r2SCAN+U gives monoclinic Cs3FeF5 (cesium iron fluoride) (C2/m, monoclinic) a density of 4.56 g/cm³ and an energy above competing phases of 129 meV/atom.
r2SCAN predicts that cubic ordered InSb0.25As0.75 (P-43m, cubic) has a net magnetic moment of 0.00 μB/atom.
r2SCAN+rVV10 gives rhombohedral AsAu3Cs3Sb (R-3m, rhombohedral) a net magnetic moment of 0.00 μB/atom.
r2SCAN predicts that hexagonal CF2MnO3Ra (P6_3/m, hexagonal) has a largest atomic moment of 4.11 μB, a magnetisation of 0.00 T and a lead of parallel spins over the best other order of -9 meV per magnetic atom.